DFT results

formula; symmetry; functional; remark; net moment [μB/atom]
Y5Ni2Te2; Cmcm; DFT-PBE; -; 0.00
CsFe4KO7; P312; DFT (r2SCAN); -; 0.00
Na4OBr2; I4/mmm; DFT-PBE; -; 0.00
AgCu2O8PbPd3; C2/m; DFT (r2SCAN); -; 0.00
CsRb2TaTe5; P2_1; r2SCAN+rVV10; -; 0.00
Gd2O3; R-3c; DFT-PBE; -; 0.00
BiF4Na; P4/mmm; hybrid DFT (HSE06); -; 0.00
S3SnTl2; Cmcm; DFT-PBE; -; 0.00
C5Ti4Zr; R-3m; DFT (r2SCAN); -; 0.00
RbLu2AuO4; P-3m1; hybrid DFT (HSE06); -; 0.00
BaZnBr4; I41/a; r2SCAN+rVV10; -; 0.00
3R-AgNiO2; R-3m; r2SCAN+U; -; 0.25
F2OV; Cc; r2SCAN+U; the magnetic order is undecided; 0.25
POF3; R3m; r2SCAN+D4; -; 0.00
BTa7TeW; Cmcm; r2SCAN+rVV10; -; 0.00
gamma-Fe2SiO4; Fd-3m; r2SCAN+U; -; 0.00